{"compound": "AgCuGa2Te3S", "space_group": "Cm, monoclinic", "system": "+1.5% biaxial strain parallel to (001)", "method": "PBEsol", "calculated VBM–CBM gap [eV]": 0.0}
{"compound": "La2CoSi", "space_group": "R3m, rhombohedral", "method": "LDA", "calculated VBM–CBM gap [eV]": 0.0}
{"compound": "ZrSc3Ag4Ga4", "space_group": "C2/m, monoclinic", "method": "r2SCAN", "calculated VBM–CBM gap [eV]": 0.0}
{"compound": "SrAg4Hg", "space_group": "P-6m2, hexagonal", "method": "LDA", "calculated VBM–CBM gap [eV]": 0.0}
{"compound": "Cs2Pb2I4ClBr", "space_group": "Amm2", "method": "PBEsol", "calculated VBM–CBM gap [eV]": 1.5}
{"compound": "CdHgZn5Te7", "space_group": "R3m, rhombohedral", "method": "HSE06", "calculated VBM–CBM gap [eV]": 1.3}
{"compound": "zinc silicon nitride", "space_group": "R3m, rhombohedral", "system": "at p = 20 GPa", "method": "PBE0", "calculated VBM–CBM gap [eV]": 2.8}
{"compound": "Ti3Cu4Ga2", "space_group": "P-62m, hexagonal", "method": "HSE06", "calculated VBM–CBM gap [eV]": 0.0}